Computed values

crystal & case & theory & remark & Bader charge on the reacting O atom in the transition state [e] & Bader charge on the reacting Si atom in the transition state [e] & Bader charge on the reacting Ti atom in the transition state [e] & Bader charge on the reacting Cl atom in the transition state [e] \\
\hline
amorphous SiO2 with 4.1 OH per nm² & reaction O-[C4H12NSi]* + TiCl4 → O-TiCl3* + [C4H12NSi]Cl at a full inhibitor layer of bis(dimethylamino)dimethylsilane (bound by SiMe2(NMe2)2 + H* → SiC4H12N* + C2H7N; 2.1 per nm²), 1.45 nm² cell & r²SCAN+rVV10 & one patch of a glass that a learned potential made; the slab has a lower form & -1.62 & 3.00 & 2.10 & -0.68 \\